With rev-vdW-DF2, we obtain for CrVAs2Cl2 (space group P-6m2) a ΔHf of -0.44 eV per atom. With DFT-PBEsol, we obtain for Re4SeTe7 (space group P3m1) (remark: doubtful: it includes the strain energy of another functional's geometry) a ΔHf of 0.16 eV per atom. With DFT-PBEsol, we obtain for Ga3AlSb4 (space group R3m) a ΔHf of -0.12 eV per atom. With r²SCAN+rVV10, we obtain for ordered TiSi0.5Ge1.5 (space group P3m1) (remark: doubtful: it includes the strain energy of another functional's geometry) a ΔHf of 0.45 eV per atom. Calculations on Ga6P3As2Sb (space group P1) with MACE-MPA-0+D3(BJ) (machine-learned potential) yield a ΔHf of -0.31 eV per atom. Calculations on BaCu2As2 (space group C2/m) with RPBE yield a ΔHf of -0.54 eV per atom. Calculations on ordered Mo0.5W0.5S2 (space group P-3m1) with PET-MAD-S 1.6 (machine-learned potential) (remark: doubtful: it includes the strain energy of another functional's geometry) yield a ΔHf of -0.96 eV per atom. Calculations on AlBSb2 (space group C2/m) with PET-OMAD-S (machine-learned potential) (remark: doubtful: it includes the strain energy of another functional's geometry) yield a ΔHf of 0.27 eV per atom. Calculations on Li2Hf2O5 (space group P4/mmm) with revTPSS (remark: doubtful: it includes the strain energy of another functional's geometry) yield a ΔHf of -2.70 eV per atom. Calculations on LaAlO3 (space group I4/mcm) with DFT-PBE yield a ΔHf of -3.28 eV per atom. Experiment gives LaAlO3 (perovskite, R-3c) a formation enthalpy of -1801.6 kJ/mol, or -3.7345 eV/atom (298 K). With DFT (LDA), we obtain for Mg2Sn3O8 (space group C2/m) a ΔHf of -2.10 eV per atom. Calculations on Ag3In3AuSb (space group Pmm2) with DFT-PBE (remark: doubtful: it includes the strain energy of another functional's geometry) yield a ΔHf of 0.01 eV per atom. Calculations on Li2HgSn (space group F-43m) with PW91 yield a ΔHf of -0.34 eV per atom. With PET-OMat-S (machine-learned potential), we obtain for V2STe2 (space group P-6m2) a ΔHf of -0.41 eV per atom. Calculations on LiAuCl2 (space group R-3m) with PBE+D3(BJ) (remark: doubtful: it includes the strain energy of another functional's geometry) yield a ΔHf of -0.86 eV per atom. Calculations on SnF2 (space group Fm-3m) with DFT-PBE yield a ΔHf of -2.18 eV per atom. As measured, SnF2 (C2/c) has a formation enthalpy of -648.5 kJ/mol (298.15 K). Calculations on MnCr4O7 (space group Cc) with PBE+U yield a ΔHf of -2.02 eV per atom. Calculations on PbTi2ZrS6 (space group P4/mmm) with rev-vdW-DF2 (remark: doubtful: it includes the strain energy of another functional's geometry) yield a ΔHf of -0.95 eV per atom. Calculations on InBSb2 (space group R3m) with rSCAN (remark: doubtful: it includes the strain energy of another functional's geometry) yield a ΔHf of 0.37 eV per atom. Calculations on ordered NiGe0.5Si0.5 (space group Pmc2_1) with DFT (r2SCAN) (remark: doubtful: it includes the strain energy of another functional's geometry) yield a ΔHf of -0.35 eV per atom. With MACE-MPA-0 (machine-learned potential), we obtain for YSc2In2N5 (space group Imm2) a ΔHf of -0.98 eV per atom. Calculations on HgPtF6 (space group R-3m) with SevenNet-0 (machine-learned potential) (remark: doubtful: it relaxed to a cell whose proportions differ from the given one's by over 8%) yield a ΔHf of -1.30 eV per atom. Calculations on LiBiPCl (space group Pmn2_1) with PET-MAD-S 1.6 (machine-learned potential) yield a ΔHf of -0.91 eV per atom. Calculations on VGeSi (space group Fdd2) with DFT (r2SCAN) (remark: doubtful: it includes the strain energy of another functional's geometry) yield a ΔHf of -0.22 eV per atom.